Q: What does DD-PBE0 on HSE06 geometries give for the arsenic–vacancy complex (As_Si–Vac_C) in 4H-CSi (4H polytype, charge +2, spin 1/2, on the hexagonal site of C and the hexagonal site of Si, about C3v symmetry, nucleus: C with 4 Si at 1.88 to 1.89 Å, 4.78 Å from the atom with the most spin, mean of 3 alike)?
A: The ¹³C Fermi contact term a is 5.97 MHz, the axial component b of the carbon-13 hyperfine tensor (A∥ = a + 2b) is 1.16 MHz and the Voronoi spin population of the atom is 0.011 electrons.